The (110) surface of Zr3Fe2Cu in P4/mmm (8.8 Å film) was studied in HSE06 hybrid DFT, where its electronic DOS in a window of about ±0.2 eV centered on the Fermi energy equals 0.560 states/eV per atom. Within PET-OMat-S (machine-learned potential), Cd2 Mg2 S3 Se1 in P4/mmm, no. 123 is found to have a ΔH$_{f}$ of -0.91 eV/atom. A slab cut parallel to the (100) plane of Ba1 Ca4 Sr8 (about 7 Å thick (on the ordered crystal's own axes), with Eu for the outermost Ca) was studied in HISS, where its work function φ equals 2.57 eV. A slab cut parallel to the (010) plane of Pt2 W1 (about 8 Å thick, with Au for the outermost Pt) was studied in MS0, where its work function φ equals 5.18 eV. Within HSE06 hybrid DFT, the (001) surface of ZrPtGe in Pnma (7.7 Å film) (remark: doubtful: it includes the strain energy of another functional's geometry) is found to have an E$_{surf}$ of 2.34 J/m2. Within HSE06+D3(BJ), O8 Pt1 S2 in C2/m, no. 12 is found to have a calculated widest band gap in the vicinity of the Fermi level of 3.591 eV and a calculated E$_{LUMO}$ − E$_{HOMO}$ of 3.591 eV. Within HSE06 hybrid DFT, ordered Mg$_{0.5}$Cd$_{0.5}$Te(010) surface in Cm, no. 8 (4.6 Å film) is found to have an E$_{vac}$ − E$_{CBM}$ of 3.00 eV. Within vdW-DF2, the point defect $\mathrm{Vac_{S}}^{0}$ (next to 1 Hf and 2 V) in a sheet of Hf2 S4 Te2 V1 (27-atom cell) is found to have an electronic DOS in a window of about ±0.4 eV centered on the Fermi energy of 0.306 states/eV per atom, a DOS spin polarization near E$_{F}$ of 57.87 %, a cell spin magnetic moment of 6.184 Bohr magnetons and a largest local magnetic moment (spin contribution) of 2.028 Bohr magnetons. In experiments on PbCl2 (Pnma), the formation enthalpy is -359 kJ/mol (orthorhombic). cotunnite PbCl$_{2}$ was studied in PET-MAD-S 1.6 (machine-learned potential), where its ΔH$_{f}$ equals -1.40 eV/atom. Within HSE06 hybrid DFT, the point defect $\mathrm{Sn_{P}}$ (site 4 of 4) in Al2 B1 In1 P4 in Pm, no. 6 (1 in 16) (remark: doubtful) is found to have a cell spin magnetic moment of 0.000 Bohr magnetons and a largest local magnetic moment (spin contribution) of 0.000 Bohr magnetons. Within r2SCAN+rVV10, the point defect $\mathrm{Mn_{Ir}}$ in Ir2 La5 O12 in C2/m, no. 12 (1 in 4) is found to have an electronic DOS in a window of about ±0.4 eV centered on the Fermi energy of 0.165 states/eV per atom, a DOS spin polarization near E$_{F}$ of 14.00 %, a cell spin magnetic moment of 1.996 Bohr magnetons and a largest local magnetic moment (spin contribution) of 2.666 Bohr magnetons. pyrochlore Lu2Ti2O7 in Fd-3m was studied in r2SCAN meta-GGA, where its calculated band gap equals 3.08 eV. The point defect $\mathrm{V_{Cu}}^{0}$ in Cu4 Mg1 Pt1 in F$\bar{4}$3m, no. 216 (24-atom cell) was studied in r2SCAN+SOC, where its electronic DOS in a window of about ±0.4 eV centered on the Fermi energy equals 0.352 states/eV per atom. Within HISS, Au4 Sc5 Zr1(110) surface in P4/mmm, no. 123 (7.0 Å film) is found to have an electronic DOS in a window of about ±0.2 eV centered on the Fermi energy of 0.635 states/eV per atom. Within rev-vdW-DF2, the (10-10) surface of BaPt2CuGa4 in R-3m (4.9 Å film) (remark: doubtful: it includes the strain energy of another functional's geometry) is found to have an E$_{surf}$ of 0.92 J/m2. Within WC, Ga1 I4 Na3 in I4/mmm, no. 139 is found to have a hole conductivity effective mass (directional harmonic mean) of 0.352 m_e. Within SevenNet-0 (machine-learned potential), the point defect $\mathrm{Bi_{Te}}$ (site 2 of 3) in Pb6 S1 Se2 Te3 in P1, no. 1 (1 in 6) is found to have a substitutional energy of 1.11 eV. Within PET-MAD-S 1.6 (machine-learned potential), FrAt in Pm-3m is found to have a ΔH$_{f}$ of -1.60 eV/atom. Within DFT-LDA, the point defect $\mathrm{Sn_{Sb}}$ in O6 Ra1 Sb2 in P$\bar{3}$1m, no. 162 (1 in 12) is found to have a cell spin magnetic moment of 1.003 Bohr magnetons and a largest local magnetic moment (spin contribution) of 0.087 Bohr magnetons. The point defect $\mathrm{V_{Ti}}^{0}$ (site 4 of 4) in Nb1 Si8 Ti6 Zr1 in P2/m, no. 10 (32-atom cell, from the pure elements) was studied in r2SCAN meta-GGA, where its energy of formation equals 1.90 eV. Within HSE06 hybrid DFT, wurtzite-stannite Cu$_{2}$HgSiS$_{4}$ is found to have a calculated band gap of 1.72 eV. The point defect $\mathrm{Ga_{As}}^{0}$ (next to 1 Al and 3 Ga) in Al1 As2 Ga3 Sb2 in P1, no. 1 (32-atom cell, from the pure elements) was studied in r2SCAN meta-GGA, where its energy of formation equals 1.98 eV. A vanadium atom occupying a Mo lattice site in Co12 Mo2 Ta1 W1 in P$\bar{6}$m2, no. 187 (1 in 6) was studied in SevenNet-l3i5 (machine-learned potential), where its substitutional energy equals -0.33 eV. Within HSE06 hybrid DFT, a neutral Ni-on-Ge antisite in YNiGe in Pnma (24-atom cell, from the pure elements) (remark: doubtful: it includes the strain energy of another functional's geometry) is found to have an energy of formation of 2.05 eV.